Calculated properties

hexagonal tantalum mononitride (space group P-62m), Alᵢ diffusion / optB86b-vdW on r2SCAN geometries (remark: not checked against measurements; a lower path may be missing) / migration barrier Em (∥ [001]): 1.69 eV / barrier to long-range 3D migration: 2.09 eV
cubic nickel monoaluminide (space group Pm-3m), vacancy-mediated rhenium diffusion, on Al's site, paired with a vacancy of Al / optB86b-vdW on r2SCAN geometries (remark: not checked against measurements; an upper bound; activation energies built on it missed their lab check) / barrier to long-range 3D migration: 2.03 eV / E_saddle,max (solute hops) − E_min (solute–vacancy pair): 1.56 eV
zircon-type hafnium orthosilicate, Pdᵢ diffusion, path: the lowest for long-range travel along one line, charge +2 / HSE06 (remark: not checked against measurements) / diffusion energy barrier: 0.92 eV / migration volume (positive if pressure raises the barrier): 0.4 Å^3 / ∂Em/∂ε_biax in the (001) plane, tensile strain positive: -36 meV/% / dE_m/dε (uniaxial stress ∥ [100], tensile ε > 0): -17 meV/%
hexagonal palladium silicide (space group P-62m), vacancy-mediated molybdenum diffusion, on Pd's site, paired with a vacancy of Pd / PBEsol on r2SCAN geometries (remark: not checked against measurements; activation energies built on it missed their lab check) / migration barrier Em (∥ [001]): 1.60 eV / upper bound on the barrier to 3D long-range migration, Em: 1.81 eV / E_saddle,max (solute hops) − E_min (solute–vacancy pair): 1.58 eV
tetragonal molybdenum disilicide (space group I4/mmm), Sbᵢ diffusion / PBEsol on r2SCAN geometries (remark: not checked against measurements) / barrier to migration parallel to the (001) plane: 2.90 eV / upper bound on the barrier to 3D long-range migration, Em: 4.12 eV
cubic OsAl (space group Pm-3m), vacancy-mediated lanthanum diffusion, starting from La on Os's site and a vacancy of Os, whose lowest pair has La moved to Al's site / PBEsol on r2SCAN geometries (remark: not checked against measurements; an upper bound; activation energies built on it missed their lab check) / barrier to long-range 3D migration: 3.18 eV / E_saddle,max (solute hops) − E_min (solute–vacancy pair): 1.10 eV
θ-aluminum oxide, diffusion of oxygen-site carbon via oxygen vacancies, path: the lowest for long-range travel along one line, charge -2 / r²SCAN (remark: not checked against measurements) / diffusion energy barrier: 3.87 eV
hexagonal tantalum diboride (space group P6/mmm), Agᵢ diffusion / PBEsol on r2SCAN geometries (remark: not checked against measurements) / barrier to migration parallel to the (001) plane: 3.78 eV / upper bound on the barrier to 3D long-range migration, Em: 4.38 eV / formation energy of the highest transition state for Ag migration, referenced to bulk Ag: 13.22 eV / energy cost of the true interstitial over the most stable form, where it replaces a host atom on its site: 4.27 eV / activation energy for migration as a true interstitial, with no stop on a host atom's site: 0.13 eV
zinc-blende boron nitride, Arᵢ diffusion, path: the lowest for long-range travel, charge 0 / HSE06 (remark: not checked against measurements) / diffusion energy barrier: 1.19 eV
tetragonal dititanium nitride (space group P4₂/mnm), vacancy-mediated iridium diffusion, on Ti's site, paired with a vacancy of Ti / r²SCAN (remark: not checked against measurements; activation energies built on it missed their lab check) / barrier to migration parallel to the (001) plane: 2.33 eV / upper bound on the barrier to 3D long-range migration, Em: 2.36 eV / E_saddle,max (solute hops) − E_min (solute–vacancy pair): 2.18 eV
ZrC (space group Fm-3m), Sb migration by the vacancy mechanism, on C's site, paired with a vacancy of C / PBEsol on r2SCAN geometries (remark: not checked against measurements; activation energies built on it missed their lab check) / barrier to long-range 3D migration: 3.38 eV / E_saddle,max (solute hops) − E_min (solute–vacancy pair): 2.94 eV
diffusion of the pair of substitutional Zn and a vacancy on Si sites along the (011) twin boundary in C54 TiSi2, with a the shortest axis and c the longest / GGA-PBEsol (remark: not checked against measurements) / ΔEm ([100]): 0.93 eV / ΔEm ([01-1]): 0.95 eV / minimum migration barrier over directions, relative to the bulk value: 0.01 eV / migration barrier in the easiest direction minus the bulk's, plus the segregation energy: -0.53 eV